- NbTi3C4 (Pmmm), -1.2% biaxial strain in the (001) plane: DFT (PBEsol) longest distance from Ti to its first shell of neighbours 2.180 Å, strain normal to the (001) plane 0.704 %
- HfTi$_{3}$O$_{8}$ (#21), (010) in-plane biaxial strain of +3%: DFT (PBEsol) longest distance from Ti to its first shell of neighbours 2.015 Å, strain normal to the (010) plane -3.874 %
- TiTaSiGe (#47), (001) in-plane biaxial strain of +2%: DFT (PBE) longest distance from Ti to its first shell of neighbours 2.589 Å, strain normal to the (001) plane -1.861 %
- TaTi3Si4 (Pmmm): DFT (PBE) longest distance from Ti to its first shell of neighbours 2.926 Å